| Crystal | Symmetry | Case | Functional | Result |
|---|---|---|---|---|
| HfNbGe2O8 | P422 | - | rev-vdW-DF2 | DOS near EF (about ±0.4 eV) 0.197 states/eV per atom |
| W2Te3S | Cm | two-dimensional (2D) nanosheet, layer number N = 1 | DFT (LDA) | ionisation energy 5.06 eV |